Task: estimate the HSE06 result for the (F$_{\mathrm{O}}$–N$_{\mathrm{O}}$) defect complex in zincite (zinc oxide) (charge +1, spin 1/2, about Cs symmetry, nucleus: Zn with 1 N at 1.94 Å and 3 O at 1.98 to 1.99 Å, 1.94 Å from the atom with the most spin) (remark: the isotropic part lacks core polarization).
Answer: isotropic hyperfine coupling constant of ⁶⁷Zn -24.3 MHz and b(⁶⁷Zn) (hyperfine convention A∥ = a + 2b) -2.34 MHz

Q: What does HSE06 give for the (Sn$_{\mathrm{Si}}$–Zn$_{\mathrm{Si}}$) defect complex in diamond cubic silicon (space group Fd$\bar{3}$m) (charge -1, spin 1/2, about C3v symmetry, nucleus: Zn with 3 Si at 2.33 to 2.34 Å and 1 Sn at 2.66 Å, part of the defect, 2.66 Å from the atom with the most spin) (remark: the isotropic part lacks core polarization)?
A: The isotropic hyperfine coupling constant of ⁶⁷Zn is 7.93 MHz and the b(⁶⁷Zn) (hyperfine convention A∥ = a + 2b) is 10.1 MHz.

Task: estimate the PBEsol on HSE06 geometries result for the (Hf$_{\mathrm{In}}$–O$_{\mathrm{i}}$) defect complex in IGZO (InGaZnO$_{4}$) (space group P2/m) (Ga and Zn ordered in rows, charge 0, spin 1/2, on the In site with 6 O at a mean 2.19 Å, about Cs symmetry, nucleus: Zn with 6 O at 2.02 to 2.26 Å, 2.07 Å from the atom with the most spin) (remark: this charge is never the stable one; the isotropic part lacks core polarization).
Answer: isotropic hyperfine coupling constant of ⁶⁷Zn -15.8 MHz and b(⁶⁷Zn) (hyperfine convention A∥ = a + 2b) 0.79 MHz

Task: estimate the HSE06 result for Zn on Ga's site in wurtzite GaN (space group P63mc) (charge 0, spin 1/2, about Cs symmetry, nucleus: Zn with 4 N at 1.98 to 2.15 Å, part of the defect, 2.15 Å from the atom with the most spin) (remark: the isotropic part lacks core polarization).
Answer: isotropic hyperfine coupling constant of ⁶⁷Zn -52.0 MHz and b(⁶⁷Zn) (hyperfine convention A∥ = a + 2b) 7.59 MHz